{"compound": "(111) SrTiO3/LaScO3 perovskite SL", "system": "1 and 1 cation planes in turn, stress-free, space group Pc", "method": "r²SCAN+rVV10", "remark": "not checked against measurements", "mean bond length of Sr [Å]": 2.674, "shortest bond of Sr [Å]": 2.495, "effective coordination number of Sr": 9, "largest displacement of Sr from its ideal site [Å]": 0.13, "mean bond length of La [Å]": 2.567, "shortest bond of La [Å]": 2.411}
{"compound": "SrTiO3 perovskite", "system": "(110) film clamped to the lattice of SrMoO3, space group P1", "method": "r²SCAN+rVV10", "remark": "not checked against measurements; its symmetry isn't settled", "mean bond length of Sr [Å]": 2.758, "shortest bond of Sr [Å]": 2.619, "effective coordination number of Sr": 11.5, "largest displacement of Sr from its ideal site [Å]": 0.10, "mean bond length of Ti [Å]": 1.951, "shortest bond of Ti [Å]": 1.881}
{"compound": "(111) SrTiO3/SrZrO3 perovskite SL", "system": "1 and 3 cation planes in turn, stress-free, space group P21/c", "method": "r²SCAN+rVV10", "remark": "not checked against measurements", "mean bond length of Sr [Å]": 2.694, "shortest bond of Sr [Å]": 2.517, "effective coordination number of Sr": 8.6, "largest displacement of Sr from its ideal site [Å]": 0.18, "mean bond length of Ti [Å]": 1.978, "shortest bond of Ti [Å]": 1.963}
{"compound": "(111) SrTiO3/SrZrO3 perovskite SL", "system": "3 and 1 cation planes in turn, stress-free, space group P-1", "method": "r²SCAN+rVV10", "remark": "not checked against measurements", "mean bond length of Sr [Å]": 2.738, "shortest bond of Sr [Å]": 2.545, "effective coordination number of Sr": 10.7, "largest displacement of Sr from its ideal site [Å]": 0.09, "mean bond length of Ti [Å]": 1.960, "shortest bond of Ti [Å]": 1.933}
{"compound": "SrTiO3 perovskite (1 Al replacing Ti, 1 H interstitial, 4-f.u. cell)", "system": "lowest arrangement found, stress-free, space group P1", "method": "r²SCAN+rVV10", "remark": "not checked against measurements", "mean bond length of Sr [Å]": 2.718, "shortest bond of Sr [Å]": 2.547, "effective coordination number of Sr": 11.2, "largest displacement of Sr from its ideal site [Å]": 0.15, "mean bond length of Ti [Å]": 1.944, "shortest bond of Ti [Å]": 1.805}
{"compound": "4-formula-unit perovskite SrTiO3 cell containing 1 Sc and 1 Nb in place of Ti atoms", "system": "lowest arrangement found, stress-free, space group P1", "method": "r²SCAN+rVV10", "remark": "not checked against measurements", "mean bond length of Sr [Å]": 2.733, "shortest bond of Sr [Å]": 2.555, "effective coordination number of Sr": 10.5, "largest displacement of Sr from its ideal site [Å]": 0.10, "mean bond length of Ti [Å]": 1.954, "shortest bond of Ti [Å]": 1.892}
{"compound": "Ruddlesden-Popper Sr4Ti3O10 supercell (2 f.u.) containing 1 Al and 1 Nb on the Ti sublattice", "system": "lowest arrangement found, stress-free, space group Cmmm", "method": "r²SCAN+rVV10", "remark": "not checked against measurements", "mean bond length of Sr [Å]": 2.705, "shortest bond of Sr [Å]": 2.472, "effective coordination number of Sr": 10.3, "largest displacement of Sr from its ideal site [Å]": 0.04, "mean bond length of Ti [Å]": 1.949, "shortest bond of Ti [Å]": 1.912}
{"compound": "Ruddlesden-Popper Sr3Ti2O7", "system": "(001) film at 0% biaxial strain, space group I4/mmm", "method": "r²SCAN+rVV10", "remark": "not checked against measurements", "mean bond length of Sr [Å]": 2.689, "shortest bond of Sr [Å]": 2.473, "effective coordination number of Sr": 9.8, "largest displacement of Sr from its ideal site [Å]": 0.02, "mean bond length of Ti [Å]": 1.952, "shortest bond of Ti [Å]": 1.946}
{"compound": "RP-structured Sr3Hf2O7", "system": "(001) film at 0% biaxial strain, space group Cmc21", "method": "r²SCAN+rVV10", "remark": "not checked against measurements", "mean bond length of Sr [Å]": 2.637, "shortest bond of Sr [Å]": 2.430, "effective coordination number of Sr": 7, "largest displacement of Sr from its ideal site [Å]": 0.18, "mean bond length of Hf [Å]": 2.076, "shortest bond of Hf [Å]": 2.064}
{"compound": "perovskite SrTiO3 with 1 Ca for Ti and 1 O vacancy in 8 formula units", "system": "lowest arrangement found, stress-free, space group P1", "method": "r²SCAN+rVV10", "remark": "not checked against measurements", "mean bond length of Sr [Å]": 2.727, "shortest bond of Sr [Å]": 2.501, "effective coordination number of Sr": 10.3, "largest displacement of Sr from its ideal site [Å]": 0.19, "mean bond length of Ti [Å]": 1.936, "shortest bond of Ti [Å]": 1.740}
{"compound": "SrHfO3-based perovskite alloy with 1 La on the Sr sublattice and 1 N on the O sublattice per 8 formula units", "system": "lowest arrangement found, stress-free, space group Pm", "method": "r²SCAN+rVV10", "remark": "not checked against measurements", "mean bond length of Sr [Å]": 2.684, "shortest bond of Sr [Å]": 2.485, "effective coordination number of Sr": 8.1, "largest displacement of Sr from its ideal site [Å]": 0.22, "mean bond length of La [Å]": 2.592, "shortest bond of La [Å]": 2.353}
{"compound": "SrTiO3-based perovskite alloy with 1 In on the Ti sublattice and 1 F on the O sublattice per 4 formula units", "system": "lowest arrangement found, stress-free, space group P1", "method": "r²SCAN+rVV10", "remark": "not checked against measurements", "mean bond length of Sr [Å]": 2.714, "shortest bond of Sr [Å]": 2.521, "effective coordination number of Sr": 10.1, "largest displacement of Sr from its ideal site [Å]": 0.17, "mean bond length of Ti [Å]": 1.938, "shortest bond of Ti [Å]": 1.807}
{"compound": "RP-structured Sr3Zr2O7", "system": "stress-free, space group Cmc21", "method": "r²SCAN+rVV10", "remark": "not checked against measurements", "mean bond length of Sr [Å]": 2.618, "shortest bond of Sr [Å]": 2.432, "effective coordination number of Sr": 6.6, "largest displacement of Sr from its ideal site [Å]": 0.22, "mean bond length of Zr [Å]": 2.096, "shortest bond of Zr [Å]": 2.084}
{"compound": "Ruddlesden-Popper Sr3Ti2O7 with 1 Pb for Sr in 2 formula units", "system": "stress-free, space group P1", "method": "r²SCAN+rVV10", "remark": "not checked against measurements", "mean bond length of Sr [Å]": 2.699, "shortest bond of Sr [Å]": 2.490, "effective coordination number of Sr": 10.0, "largest displacement of Sr from its ideal site [Å]": 0.05, "mean bond length of Pb [Å]": 2.607, "shortest bond of Pb [Å]": 2.433}
{"compound": "SrTiO3-based perovskite alloy with 1 La on the Sr sublattice and 1 Al on the Ti sublattice per 4 formula units", "system": "lowest arrangement found, stress-free, space group P2", "method": "r²SCAN+rVV10", "remark": "not checked against measurements", "mean bond length of Sr [Å]": 2.712, "shortest bond of Sr [Å]": 2.595, "effective coordination number of Sr": 11.3, "largest displacement of Sr from its ideal site [Å]": 0.08, "mean bond length of La [Å]": 2.667, "shortest bond of La [Å]": 2.556}
{"compound": "(110)-stacked superlattice of SrO and BaO, both in the sodium chloride structure", "system": "3 and 1 cation planes in turn, stress-free, space group Pmmm", "method": "r²SCAN+rVV10", "remark": "not checked against measurements", "mean bond length of Sr [Å]": 2.603, "shortest bond of Sr [Å]": 2.542, "effective coordination number of Sr": 6, "largest displacement of Sr from its ideal site [Å]": 0.05, "mean bond length of Ba [Å]": 2.674, "shortest bond of Ba [Å]": 2.624}